r2SCAN run on TlCuCdS2 (No. 119) finished: energy of formation = -0.42 eV/atom
r²SCAN+rVV10 run on HgBr2 (No. 164) finished: energy of formation = -0.52 eV/atom; vs lab value: HgBr2 (orthorhombic, Cmc21): formation enthalpy = -170.7 kJ/mol, or -0.5897 eV/atom (298.15 K)